- CoPdSi₂ (P2₁/m), 1:1 superlattice: SOGGA average DOS within approximately ±0.4 eV of the Fermi level 0.313 states/eV per atom
- Fe₂CoPt (P6̄m2): DFT (PBEsol) average DOS within approximately ±0.4 eV of the Fermi level 1.075 states/eV per atom, spin polarization P close to the Fermi level -55.66 %, largest atomic spin magnetic moment 2.732 μ_B
- Zr₈FeNiCo₂ (P42₁2), 2:2 superlattice: MACE-MPA-0 (machine-learned potential) formation energy per atom -0.25 eV atom⁻¹
- TaCoNiAl (F4̄3m), 1:1 superlattice: PET-OMat-S (machine-learned potential) Hill-averaged shear modulus GH 38.23 GPa, VRH-averaged elastic modulus E 107.7 GPa, highest Γ-point phonon frequency of the simulation cell 297.4 cm^-1, Voigt-Reuss-Hill Poisson ratio ν_VRH 0.409, polycrystalline longitudinal elastic wave velocity vl 4.923 km/s, shear sound speed (polycrystalline) 1.935 km/s
- MgMnW₂O₈ (P1̄), 2:2 superlattice: PET-OMat-S (machine-learned potential) (remark: not the ground state) Hill-averaged shear modulus GH 62.39 GPa, VRH-averaged elastic modulus E 161.1 GPa, Voigt-Reuss-Hill Poisson ratio ν_VRH 0.291, polycrystalline longitudinal elastic wave velocity vl 5.610 km/s, shear sound speed (polycrystalline) 3.045 km/s, θD from elastic constants 444.0 K
- BaPdAgBi₂ (P4/nmm): DFT (PBEsol) cell volume per atom 26.8 Å^3/atom
- K2Rh2SeS3 (Cm): hybrid DFT (HSE06) calculated band gap 2.13 eV
- SiGeS₂Se₂ (C2/m), 1:1 superlattice: r2SCAN+D3(BJ) calculated band gap 1.82 eV